{"formula": "Heusler NbCo2Al", "sg": "Fm-3m", "case": "+1.5% shear strain between [001] and [110]", "xc": "LDA", "total magnetic moment per atom [Bohr magnetons per atom]": 0.44, "measured": "unstrained NbCo2Al (Fm-3m): saturation moment per atom 0.338 μB (at 4.2 or 5 K)"}
{"formula": "Sr4SeTe3", "sg": "Cmmm", "xc": "HSE06", "atomic volume [Å^3/atom]": 35.8}
{"formula": "CoPtSi", "sg": "F-43m", "case": "on the lattice of IrPtSi", "xc": "PBEsol", "D(E) averaged from about 0.2 eV below to about 0.2 eV above EF [states/eV per atom]": 0.634, "mean Fermi velocity ⟨vF⟩ [10⁵ m/s]": 4.753, "largest on-site spin moment [μ_B]": 0.000}
{"formula": "Zn2CaPCl3", "sg": "Pm, monoclinic", "xc": "G0W0+BSE", "RI at 589 nm (incl. excitons)": 2.129}